DFT results

Sc6IrO12 [R-3], neutral O vacancy, O-rich
functional: r2SCAN meta-GGA
defect formation energy: 2.3 eV

FeAsS [No. 14], neutral V_As defect, As-rich regime
functional: r2SCAN+rVV10
defect formation energy: 2.8 eV